HfTi2ZrO8 (I-4); r2SCAN meta-GGA (remark: doubtful: the cell and its end members may not have kept one structure); alloy formation enthalpy from the I-42m parent compounds Hf3ZrO8 and Ti3ZrO8: -59.78 meV/atom